Computed values

At the rev-vdW-DF2 level, the band of the bend of OH bonded to Zn (mixed with the torsion of OH2 bonded to Zn; 4 modes per cell) on OH-covered wurtzite ZnO(10-10) with 3.0 terminal OH nm⁻², 3.0 bridging OH nm⁻² and 3.0 H2O nm⁻² (A_cell = 1.3 nm²) (remark: such values missed their lab check in r2SCAN+rVV10) shows an intensity-weighted mean harmonic frequency of 708 cm^-1.
At the r2SCAN+rVV10 level, the reaction Si-O + H2O → Si-OH + H-O of one molecule with one Si-O bond in SiO2 (amorphous, densified) (single typical site: bond length 1.62 Å, Si under attack with 4 O neighbors, departing O with 2 Si neighbors and a bond angle of 137°) (remark: the glass is a bond-switching model; other bonds change too) shows a ZPE correction to the energy of the unreacted molecule next to the bond (relative to the free gas and bare glass) of 0.15 eV.
According to r2SCAN ΔSCF, an O atom (neighbours Ga at 1.83 Å (which has 4 O), Zn at 1.88 Å (3 O), Zn at 1.90 Å (3 O); 3.28 Å from the defect) at an O vacancy (charge 0; the missing O was bonded to 1 In and 2 Zn; nearest metals In at 1.7 Å, Zn at 1.7 Å, Zn at 2.9 Å, Ga at 3.1 Å and Ga at 3.3 Å) in low-density a-InGaZnO4 (ρ = 5.24 g/cm³) (remark: not checked against measurements; a learned potential made the glass) has a XPS chemical shift ΔEb of the O 1s level relative to its mean in the defect-free film of 0.86 eV.
According to ωB97M-V/SMD//B3LYP-D4, Si–Ge bond oxidation in SiH2(OH)-GeH3 (SiGe model cluster) by aqueous HO2⁻ (stepwise oxidative pathway, 1 M etchant, 3 added explicit waters) (remark: this method missed its lab check; ωB97M-V's barriers for Ge and SiGe are far above those from measured etch rates) has a largest free energy barrier at 25 °C measured from the reactants or any preceding minimum of 33.4 kJ/mol, a decadic logarithm of the Eyring–Polanyi rate per bond in s⁻¹ at 25 °C with etchant at 1 mol dm⁻³ of 6.9 and a log_10 of the per-bond second-order Eyring rate constant (M⁻¹ s⁻¹) at 25 °C in the dilute limit of 9.1.
According to TASK on r2SCAN geometries, Sb-doped Si3Ge (P-4m2, 2.08% of Si sites substituted, 7.5×10²⁰ cm⁻³) (ordered alloy, periodic array of neutral dopants, site beside 2 Si and 2 Ge, at the undoped r2SCAN lattice, site symmetry mm2, no spin-orbit coupling) (remark: not checked against measurements; another form is close in energy, and other methods may prefer it) has a free electrons per dopant of 1.
According to HSE06, La on Zr's site in monoclinic ZrO2 (space group P21/c) (charge 0, spin 1/2, about C1 symmetry, nucleus: Zr with 7 O at 2.03 to 2.47 Å, 2.05 Å from the atom with the most spin) (remark: a lower, rearranged state exists; the isotropic part is numerically unsure by about 3 MHz; the isotropic part lacks core polarization) has a smallest-magnitude principal value of the ⁹¹Zr hyperfine tensor of 12.6 MHz, an A(⁹¹Zr) principal value (middle in magnitude) of 14.0 MHz and a ⁹¹Zr hyperfine interaction tensor eigenvalue of greatest magnitude of 15.8 MHz.
At the r2SCAN+rVV10 level, a 4-atom Rh cluster on TiN(111), with a full layer of NH in the places of the next N (unreacted with the surface) (remark: this method missed its lab check; rests on an intact structure that is metastable against reacting with the surface; an idealized termination; the flat form isn't level) shows an energy of the heaped or upright form less the flat-lying form of -1.69 eV.
According to rev-vdW-DF2, Cl* on Mo(321) (remark: this method missed its lab check) has a surface binding energy of the adsorbate, Eb (negative if bound) of -4.70 eV and a ΔE_form (ref. HCl(g) and H2(g)) of -2.42 eV.
At the r2SCAN level, planar-constrained hexagonal h-AlN with 20.8% of the cations replaced by B (fully relaxed, single Al38B10N48 SQS) (remark: not checked against measurements) shows a cell length a of 3.099 Å and a lattice parameter c of 4.517 Å.
According to rev-vdW-DF2, EtCpH adsorbed on Co/Si-terminated CoSi2(110) (EtCpH: 1-ethylcyclopentadiene) has an adsorption-induced change in zero-point energy of 0.01 eV, an adsorbate net charge from Bader charge analysis of -2.25 e, a work function change upon adsorption at one adsorbate per 1.21 nm² of -0.69 eV and an ω_max of the adsorbate (harmonic) of 3013 cm^-1.
According to LAK on r2SCAN geometries, a Zn atom (bonded to 5 O; 3.55 Å from the defect) at an O vacancy (charge 0; the missing O was bonded to 2 Ga and 1 Zn; nearest metals Ga at 1.6 Å, Ga at 1.6 Å, Zn at 2.4 Å, Zn at 3.2 Å and Zn at 3.6 Å) in amorphous multicomponent oxide with In, Ga and Zn cations in a mole ratio of 1:1:2 (remark: such values missed their lab check; a learned potential made the glass) has a ⁶⁷Zn quadrupolar coupling constant C_Q of 24.2 MHz.
According to LAK on r2SCAN+rVV10 geometries, Nb-substituted 2H-MoS2 (P63/mmc, 2% of Mo replaced, N_Nb = 3.7×10²⁰ cm⁻³) (ordered uncharged dopants in a bulk layered crystal, r2SCAN+rVV10-optimized lattice of the undoped material, spin-orbit effects ignored) (remark: the same calculation in HSE06 missed its lab check) has a calculated ΔEg (undoped host, same hole density, jellium background) of 0.002 eV, a conductivity effective mass of the undoped host with an equal hole concentration in jellium of 0.781 m_e and an unscreened plasma frequency ħω_p (undoped host, same hole density, compensating jellium) of 0.807 eV.
At the optB88-vdW//rev-vdW-DF2 level, fluorite-type NbH2 (space group Fm-3m) (remark: not checked against measurements) shows a harmonic formation free energy at 200 °C relative to solid Nb and gaseous H2 at 1 bar of 0.008 eV atom⁻¹, a harmonic formation free energy at 300 °C relative to solid Nb and gaseous H2 at 1 bar of 0.057 eV atom⁻¹ and a harmonic formation free energy at 400 °C relative to solid Nb and gaseous H2 at 1 bar of 0.106 eV atom⁻¹.
According to rev-vdW-DF2, the reaction Ir(EtCp)(cod)* → Ir(cod)* + (EtCp)* on Ir(111) precovered with 5.0 O per nm² (1.61 nm² cell, cod: 1,5-cyclooctadiene) (remark: this method missed its lab check on clean surfaces' barriers; the saddle is mainly another motion than the bond's breaking) has a forward barrier Ea,fwd, referenced to the adsorbed reactant of 1.10 eV.
According to optB88-vdW//r2SCAN+rVV10, the reaction [C6H6N]* + MoCl5 → Cl* + [C6H6N]MoCl4 at a full inhibitor layer of aniline (bound by aniline + OH* → C6H6N* + H2O; 4.2 per nm²) on Cu2O(100) with 5.6 bridging OH/nm² (model of native copper oxide) (slab cell with a surface area of 1.43 nm²) (remark: not checked against measurements; a surface atom is drawn up, over an unknown barrier; other bonds change too) has a ΔEr for non-interacting reactants going to non-interacting products of 0.54 eV.
At the RPBE//r2SCAN+rVV10 level, initially bare rutile TiO2(110), after adsorbing 7.8 HCl per nm² (1.15 nm² cell) (remark: a rebuilt layer, which a real surface needn't reach; sensitive to the slab's thickness) shows a change in vacuum level on surface modification, aligned to the potential in the slab interior of 1.37 eV.
At the optB88-vdW//rev-vdW-DF2 level, Me-amd* + H2O* → HMe-amd* + OH* on the Cu(111) surface (HMe-amd: N,N'-dimethylacetamidine, Me-amd: N,N'-dimethylacetamidinate) (remark: not checked against measurements) shows a ΔrE for separately adsorbed species of -0.03 eV.
According to r2SCAN + Boltzmann transport with electron-phonon scattering, YPd2In (space group Fm-3m) (remark: this method missed its lab check on Hall coefficients for a constant mean free path; the lattice has imaginary phonons at 295 K in one or more functionals; may not be converged; the functionals disagree on the Hall coefficient's sign; the phonons aren't converged) has a weak-field ordinary Hall coefficient at 295 K of 0.173 ×10⁻¹⁰ m³/C and a 295 K carrier Hall mobility (phonon scattering only) of 0.77 cm2/V·s.
At the transition-state theory on HSE06-D3(BJ)//r2SCAN+rVV10 level, the reaction GeH4(g) → GeH3* + H* (dissociative adsorption) at two bonded surface atoms (bare Ge and bare Ge) on otherwise hydrogen-covered silicon (110) surface (lateral cell area of 1.25 nm²) (remark: r2SCAN+rVV10 missed its lab check on barriers) shows a log k (base 10, s⁻¹) referenced to the adsorbed state, T = 800 °C of 8.5 and a log k (base 10, s⁻¹) referenced to the adsorbed state, T = 1000 °C of 9.1.
According to rev-vdW-DF2, the Langmuir–Hinshelwood step cyclo[C(CHCH)CHCHCHCH](a) + O(a) → cyclo[C(CHC)CHCHCHCH](a) + OH(a) over Rh(111) (remark: this method missed its lab check) has an Ea relative to separately adsorbed reactants of 1.32 eV.
At the r2SCAN level, diffusion of the interstitial H along the (211) twin boundary in θ-CuAl2 (remark: not checked against measurements) shows an E_seg relative to the same defect in bulk CuAl2 (negative = bound) of -0.12 eV.
At the ωB97M-V//ωB97X-D3(BJ) level, the gas-phase dissociative ionization e⁻ + GaEt3 → GaEt2⁺ + C2H5 + 2 e⁻ (remark: not checked against measurements) shows a minimum energy thermochemically required for the reaction at 0 K of 8.75 eV.
At the PBEsol on HSE06 geometries level, the model's 2 N atoms bonded to two Ga, one Al and one Si in the Al0.25Ga0.75N in a stack of Si3N4 on polar Al0.25Ga0.75N surfaces (remark: atoms' shifts narrowly missed their lab check; one small model of the interface) shows an avg. initial-state N 1s CLS vs. mean BE in the Al0.25Ga0.75N interior of 0.30 eV, a minimum nitrogen 1s binding energy shift excluding final-state effects, measured from the average line inside the Al0.25Ga0.75N of 0.29 eV and a highest initial-state contribution to the N 1s XPS shift from the mean line inside the Al0.25Ga0.75N of 0.32 eV.
At the PBEsol level, the 4-formula-unit SrTiO3 perovskite supercell with 1 Y substituted for Ti and 1 F for O (relaxed to zero stress, lowest-energy configuration sampled, SG P1) (remark: not checked against measurements) shows a softest optical mode frequency at Γ (20 atoms per cell, LO-TO splitting not included) of 64 cm^-1 and a highest Γ-point optical phonon frequency (20-atom cell, without LO-TO splitting) of 786 cm^-1.